First-principles data

r2SCAN gives AlSiO₃ [P3̄1m, trigonal] a density of 3.19 g/cm³, an energy above competing phases of 82 meV/atom and a cohesive energy of 6.29 eV/atom.

In experiments on Np (Pnma), the density is 20.47 g/cm³ (293 K) and the cohesive energy is 113 kcal/mol (orthorhombic, heat of sublimation). r2SCAN predicts that Np (neptunium) [Pnma, orthorhombic] has a density of 21.66 g/cm³, an energy above competing phases of 0 meV/atom, a cohesive energy of 4.36 eV/atom and a states at Fermi level of 1.97 per eV per atom.

r2SCAN predicts that Ti₂GeN [P6₃/mmc, hexagonal] has a density of 5.94 g/cm³, an energy above competing phases of 24 meV/atom, a cohesive energy of 5.81 eV/atom and a states at Fermi level of 0.50 per eV per atom.

r2SCAN gives tantalum nickel arsenide (Ta₂NiAs) [P2₁/m, monoclinic] a density of 13.57 g/cm³, an energy above competing phases of 29 meV/atom, a cohesive energy of 6.32 eV/atom and a states at Fermi level of 0.47 per eV per atom.

r2SCAN+U predicts that potassium iron chromium oxide (KFeCr₂O₈) [C2/m, monoclinic] has a density of 2.99 g/cm³ and an energy above competing phases of -26 meV/atom.

r2SCAN predicts that TcRu₃ intermetallic [P6₃/mmc, hexagonal] has a density of 12.21 g/cm³, an energy above competing phases of -20 meV/atom, a cohesive energy of 6.36 eV/atom and a states at Fermi level of 0.73 per eV per atom.

r2SCAN predicts that barium cerium platinum oxide (Ba₂CePtO₆) [Fm3̄m, cubic] has a density of 7.81 g/cm³, an energy above competing phases of -56 meV/atom and a cohesive energy of 5.72 eV/atom.

r2SCAN predicts that HfW7 [P4/mmm] has a density of 18.60 g/cm³, an energy above competing phases of 67 meV/atom, a cohesive energy of 7.76 eV/atom and a states at Fermi level of 0.37 per eV per atom.

r2SCAN gives CoBe2 [Cmcm] a density of 5.16 g/cm³, an energy above competing phases of 2 meV/atom, a cohesive energy of 4.33 eV/atom and a states at Fermi level of 0.30 per eV per atom.

r2SCAN predicts that europium lutetium oxide (EuLu₂O₄) [Pnma, orthorhombic] has a density of 9.77 g/cm³, an energy above competing phases of -1 meV/atom and a cohesive energy of 6.80 eV/atom.

r2SCAN predicts that BaZn intermetallic [Pnma, orthorhombic] has a density of 4.83 g/cm³, an energy above competing phases of 12 meV/atom, a cohesive energy of 1.93 eV/atom and a states at Fermi level of 0.90 per eV per atom.

r2SCAN predicts that Sc₂GeO₅ [Amm2, orthorhombic] has a density of 4.14 g/cm³, an energy above competing phases of 114 meV/atom and a cohesive energy of 6.27 eV/atom.

optB86b-vdW gives tantalum selenide (Ta₂Se) [P4/nmm, tetragonal] a density of 12.93 g/cm³, an energy above competing phases of -10 meV/atom and a states at Fermi level of 0.65 per eV per atom.

r2SCAN gives Li4Sr3Si2N6 [C2/m] a density of 3.91 g/cm³, an energy above competing phases of -17 meV/atom and a cohesive energy of 4.39 eV/atom.

r2SCAN gives Fe₅Sn intermetallic [P3̄m1, trigonal] a density of 8.38 g/cm³, an energy above competing phases of 49 meV/atom, a cohesive energy of 4.38 eV/atom and a states at Fermi level of 0.56 per eV per atom.

Experiment gives Cu3SbSe4 (I-42m) a density of 6 g/cm³ (298 K, pycnometric). r2SCAN predicts that Cu₃SbSe₄ [I4̄2m, tetragonal] has a density of 5.76 g/cm³, an energy above competing phases of -6 meV/atom, a cohesive energy of 3.28 eV/atom and a states at Fermi level of 0.24 per eV per atom.

r2SCAN predicts that silver magnesium gallium selenide (AgMg₂GaSe₄) [I4̄2m, tetragonal] has a density of 4.40 g/cm³, an energy above competing phases of 6 meV/atom and a cohesive energy of 3.41 eV/atom.

r2SCAN+rVV10 predicts that Sc₃MgAu₄ intermetallic [Im3̄m, cubic] has a density of 10.51 g/cm³, an energy above competing phases of 33 meV/atom, a cohesive energy of 4.46 eV/atom and a states at Fermi level of 0.58 per eV per atom.

r2SCAN predicts that strontium calcium oxide (Sr₅CaO₆) [C2/m, monoclinic] has a density of 4.78 g/cm³, an energy above competing phases of 17 meV/atom and a cohesive energy of 5.34 eV/atom.

r2SCAN gives ytterbium chromium carbide (Yb₂Cr₂C₃) [C2/m, monoclinic] a density of 8.65 g/cm³, an energy above competing phases of -4 meV/atom, a cohesive energy of 5.09 eV/atom and a states at Fermi level of 0.51 per eV per atom.

r2SCAN+rVV10 predicts that MgZn3Te4 [I-42m] has a density of 5.16 g/cm³, an energy above competing phases of 14 meV/atom and a cohesive energy of 2.75 eV/atom.

r2SCAN+rVV10 gives Tl2PdF6 [Fm-3m] a density of 7.01 g/cm³, an energy above competing phases of 50 meV/atom and a cohesive energy of 3.42 eV/atom.

rev-vdW-DF2 gives Al₂Ti₅CN₂ [R3̄m, rhombohedral] a density of 4.38 g/cm³, an energy above competing phases of 18 meV/atom and a states at Fermi level of 0.44 per eV per atom.

r2SCAN+rVV10 gives VSe5 [P-1] a density of 4.50 g/cm³, an energy above competing phases of 53 meV/atom and a cohesive energy of 3.45 eV/atom.